Calculated properties

We ran PET-OMat-S (machine-learned potential) on tetragonal CoNi5Cu4 (No. 123) and found that its modulus of rigidity (Hill average) is 74.02 GPa, its aggregate Young's modulus Y (VRH) is 195.2 GPa, its stiffness matrix element C11 is 304.4 GPa, its stiffness matrix element C12 is 81.62 GPa, its stiffness matrix element C13 is 152.4 GPa and its stiffness matrix element C33 is 231.4 GPa.
When monoclinic CsGdSeS (No. 10) is calculated with SevenNet-l3i5+D3(BJ) (machine-learned potential), the modulus of rigidity (Hill average) is 21.46 GPa, the aggregate Young's modulus Y (VRH) is 54.00 GPa, the Hill-averaged Poisson ratio is 0.258, the longitudinal sound speed in the polycrystalline material is 3.488 km/s, the transverse sound velocity v_t of the polycrystalline aggregate is 1.991 km/s and the Debye temperature from elastic wave velocities is 210.2 K.
We ran SevenNet-l3i5+D3(BJ) (machine-learned potential) on triclinic C26H17I2NO4 (No. 2) and found that its modulus of rigidity (Hill average) is 2.72 GPa, its aggregate Young's modulus Y (VRH) is 7.40 GPa and its Hill-averaged Poisson ratio is 0.361.
We ran PET-OMAD-S (machine-learned potential) on Ag2Au6BiSb (C2) and found that its modulus of rigidity (Hill average) is 12.79 GPa, its aggregate Young's modulus Y (VRH) is 37.00 GPa, its Hill-averaged Poisson ratio is 0.446, its longitudinal sound speed in the polycrystalline material is 2.928 km/s, its transverse sound velocity v_t of the polycrystalline aggregate is 0.913 km/s and its Debye temperature from elastic wave velocities is 116.6 K.
When HgZn5Se2Te4 (P3m1) is calculated with PET-MAD-S 1.6 (machine-learned potential), the modulus of rigidity (Hill average) is 22.82 GPa, the aggregate Young's modulus Y (VRH) is 59.22 GPa, the stiffness matrix element C11 is 78.17 GPa, the stiffness matrix element C12 is 34.09 GPa, the stiffness matrix element C13 is 28.72 GPa and the stiffness matrix element C33 is 100.5 GPa.
When hexagonal YCo2Mg3 (No. 191) is calculated with MACE-MPA-0 (machine-learned potential), the modulus of rigidity (Hill average) is 33.12 GPa, the aggregate Young's modulus Y (VRH) is 83.52 GPa, the stiffness matrix element C11 is 88.01 GPa, the stiffness matrix element C12 is 39.57 GPa, the stiffness matrix element C13 is 40.45 GPa and the stiffness matrix element C33 is 109.5 GPa.
When orthorhombic SrSnSe2 (No. 26) is calculated with DFT-PBEsol, the modulus of rigidity (Hill average) is 19.54 GPa, the aggregate Young's modulus Y (VRH) is 50.08 GPa, the relative energy vs. the Cm polymorph is 8.31 meV/atom, the Hill-averaged Poisson ratio is 0.282, the longitudinal sound speed in the polycrystalline material is 3.495 km/s and the transverse sound velocity v_t of the polycrystalline aggregate is 1.927 km/s.
When orthorhombic BaYAgTe3 (No. 63) is calculated with PET-OMAD-S (machine-learned potential), the modulus of rigidity (Hill average) is 17.35 GPa, the aggregate Young's modulus Y (VRH) is 44.88 GPa, the Hill-averaged Poisson ratio is 0.293, the longitudinal sound speed in the polycrystalline material is 3.050 km/s, the transverse sound velocity v_t of the polycrystalline aggregate is 1.649 km/s and the Debye temperature from elastic wave velocities is 174.2 K.
We ran PET-OMAD-S (machine-learned potential) on tetragonal Ag2AlGaSe4 (No. 82) and found that its modulus of rigidity (Hill average) is 13.98 GPa, its aggregate Young's modulus Y (VRH) is 38.83 GPa, its stiffness matrix element C11 is 74.01 GPa, its stiffness matrix element C12 is 53.81 GPa, its stiffness matrix element C13 is 50.11 GPa and its stiffness matrix element C33 is 67.20 GPa.
When Ti2N2Se (P-3m1) (on the lattice of Ti2N2S) is calculated with MACE-MPA-0 (machine-learned potential), the modulus of rigidity (Hill average) is 68.84 GPa, the aggregate Young's modulus Y (VRH) is 183.8 GPa, the stiffness matrix element C11 is 281.4 GPa, the stiffness matrix element C12 is 164.6 GPa, the stiffness matrix element C13 is 125.2 GPa and the stiffness matrix element C33 is 283.3 GPa.
We ran MACE-MPA-0 (machine-learned potential) on tetragonal Ba7FeBi2O2 (No. 139) and found that its modulus of rigidity (Hill average) is 12.50 GPa, its aggregate Young's modulus Y (VRH) is 31.89 GPa, its stiffness matrix element C11 is 46.04 GPa, its stiffness matrix element C12 is 14.20 GPa, its stiffness matrix element C13 is 14.97 GPa and its stiffness matrix element C33 is 34.42 GPa.
We ran PET-OMat-S (machine-learned potential) on rhombohedral HfSn5N8 (No. 166) and found that its modulus of rigidity (Hill average) is 96.40 GPa, its aggregate Young's modulus Y (VRH) is 241.1 GPa, its stiffness matrix element C11 is 310.7 GPa, its stiffness matrix element C12 is 98.18 GPa, its stiffness matrix element C13 is 82.27 GPa and its stiffness matrix element C33 is 301.8 GPa.
When hexagonal Mn3GeN2 (No. 194) is calculated with MACE-MPA-0 (machine-learned potential), the modulus of rigidity (Hill average) is 49.05 GPa, the aggregate Young's modulus Y (VRH) is 120.8 GPa, the stiffness matrix element C11 is 156.2 GPa, the stiffness matrix element C12 is 32.92 GPa, the stiffness matrix element C13 is 32.84 GPa and the stiffness matrix element C33 is 163.9 GPa.
We ran SevenNet-0+D3(BJ) (machine-learned potential) on rhombohedral CdInAsTe (No. 160) and found that its modulus of rigidity (Hill average) is 11.33 GPa, its aggregate Young's modulus Y (VRH) is 31.20 GPa, its stiffness matrix element C11 is 56.41 GPa, its stiffness matrix element C12 is 32.57 GPa, its stiffness matrix element C13 is 33.47 GPa and its stiffness matrix element C33 is 68.75 GPa.
When Al5PAs3Sb (Imm2) (on the lattice of Ga5PAs3Sb) is calculated with DFT-r2SCAN, the modulus of rigidity (Hill average) is 43.07 GPa, the aggregate Young's modulus Y (VRH) is 108.8 GPa, the Hill-averaged Poisson ratio is 0.263, the longitudinal sound speed in the polycrystalline material is 6.066 km/s and the transverse sound velocity v_t of the polycrystalline aggregate is 3.439 km/s.
When orthorhombic Cs2AuBi (No. 63) is calculated with DFT-PBEsol, the modulus of rigidity (Hill average) is 4.39 GPa, the aggregate Young's modulus Y (VRH) is 11.79 GPa, the Hill-averaged Poisson ratio is 0.342, the longitudinal sound speed in the polycrystalline material is 1.666 km/s and the transverse sound velocity v_t of the polycrystalline aggregate is 0.816 km/s.
When monoclinic Zn3SnSi2O8 (No. 12) is calculated with SevenNet-l3i5 (machine-learned potential), the modulus of rigidity (Hill average) is 19.45 GPa, the aggregate Young's modulus Y (VRH) is 53.18 GPa, the Hill-averaged Poisson ratio is 0.367, the longitudinal sound speed in the polycrystalline material is 4.577 km/s, the transverse sound velocity v_t of the polycrystalline aggregate is 2.096 km/s and the Debye temperature from elastic wave velocities is 296.3 K.
When orthorhombic PtCuNi2Al4 (No. 38) is calculated with MACE-MPA-0 (machine-learned potential) (remark: doubtful: it relaxed to a cell whose proportions differ from the given one's by over 8%), the modulus of rigidity (Hill average) is 48.03 GPa, the aggregate Young's modulus Y (VRH) is 131.1 GPa, the Hill-averaged Poisson ratio is 0.365, the longitudinal sound speed in the polycrystalline material is 5.394 km/s, the transverse sound velocity v_t of the polycrystalline aggregate is 2.489 km/s and the Debye temperature from elastic wave velocities is 355.4 K.
When tetragonal Ag2CuAlTe4 (No. 82) is calculated with PET-MAD-S 1.6 (machine-learned potential), the modulus of rigidity (Hill average) is 8.75 GPa, the aggregate Young's modulus Y (VRH) is 24.77 GPa, the stiffness matrix element C11 is 55.18 GPa, the stiffness matrix element C12 is 46.10 GPa, the stiffness matrix element C13 is 44.47 GPa and the stiffness matrix element C33 is 56.10 GPa.
We ran MACE-MPA-0 (machine-learned potential) on Ga3AlAsBi3 (Pmm2) (on the lattice of Ga3AlPBi3) and found that its modulus of rigidity (Hill average) is 16.37 GPa, its aggregate Young's modulus Y (VRH) is 44.45 GPa, its Hill-averaged Poisson ratio is 0.358, its longitudinal sound speed in the polycrystalline material is 3.341 km/s, its transverse sound velocity v_t of the polycrystalline aggregate is 1.571 km/s and its Debye temperature from elastic wave velocities is 170.7 K.
When orthorhombic Sc8AsP5Se2 (No. 71) is calculated with SevenNet-l3i5 (machine-learned potential), the modulus of rigidity (Hill average) is 43.54 GPa, the aggregate Young's modulus Y (VRH) is 113.2 GPa, the Hill-averaged Poisson ratio is 0.301, the longitudinal sound speed in the polycrystalline material is 6.186 km/s, the transverse sound velocity v_t of the polycrystalline aggregate is 3.303 km/s and the Debye temperature from elastic wave velocities is 408.6 K.
We ran SevenNet-l3i5 (machine-learned potential) on orthorhombic Fe5PdNi6 (No. 71) and found that its modulus of rigidity (Hill average) is 60.22 GPa, its aggregate Young's modulus Y (VRH) is 163.5 GPa, its Hill-averaged Poisson ratio is 0.358, its longitudinal sound speed in the polycrystalline material is 5.555 km/s, its transverse sound velocity v_t of the polycrystalline aggregate is 2.615 km/s and its Debye temperature from elastic wave velocities is 387.1 K.
When tetragonal NbZn2Ge (No. 123) is calculated with PET-MAD-S 1.6 (machine-learned potential), the modulus of rigidity (Hill average) is 56.49 GPa, the aggregate Young's modulus Y (VRH) is 146.8 GPa, the stiffness matrix element C11 is 191.3 GPa, the stiffness matrix element C12 is 110.5 GPa, the stiffness matrix element C13 is 91.11 GPa and the stiffness matrix element C33 is 147.4 GPa.
When C15 ZrCr2 (No. 227) is calculated with MACE-MPA-0 (machine-learned potential), the modulus of rigidity (Hill average) is 38.22 GPa, the aggregate Young's modulus Y (VRH) is 107.4 GPa, the stiffness matrix element C11 is 215.8 GPa, the stiffness matrix element C12 is 176.2 GPa, the stiffness matrix element C44 is 59.27 GPa and the Hill-averaged Poisson ratio is 0.406.